Computed values

According to DD-PBE0 on HSE06 geometries, Zr on Al's site next to interstitial H in wurtzite AlN (P63mc) (charge -1, spin 1/2, about Cs symmetry, nucleus: N with 3 Al at 1.84 to 1.85 Å and 1 Zr at 2.20 Å, 2.2 Å from the atom with the most spin) has an isotropic ¹⁴N hyperfine coupling a of -1.28 MHz, an axial ¹⁴N hyperfine coupling b (A∥ = a + 2b) of 1.47 MHz, a quadrupole coupling eQVzz/h of ¹⁴N of -0.92 MHz and a net spin on the atom (in its Voronoi cell) of 0.044 electrons. According to DD-PBE0 on HSE06 geometries, the magnesium–beryllium complex (Mg_B–Be_B) in c-BN (charge -1, spin 1/2, about Cs symmetry, nucleus: N with 3 B at 1.50 to 1.52 Å and 1 Mg at 1.85 Å, 2.96 Å from the atom with the most spin) has an isotropic ¹⁴N hyperfine coupling a of 1.84 MHz, an axial ¹⁴N hyperfine coupling b (A∥ = a + 2b) of 2.09 MHz, a quadrupole coupling eQVzz/h of ¹⁴N of -3.01 MHz and a net spin on the atom (in its Voronoi cell) of 0.032 electrons. At the DD-PBE0 on HSE06 geometries level, Ir on Ga's site in wurtzite GaN (P63mc) (charge 0, spin 1, about Cs symmetry, nucleus: N with 3 Ga at 1.92 to 1.93 Å and 1 Ir at 2.13 Å, 2.13 Å from the atom with the most spin) shows an isotropic ¹⁴N hyperfine coupling a of 16.5 MHz, an axial ¹⁴N hyperfine coupling b (A∥ = a + 2b) of 3.33 MHz, a quadrupole coupling eQVzz/h of ¹⁴N of 0.29 MHz and a net spin on the atom (in its Voronoi cell) of 0.196 electrons.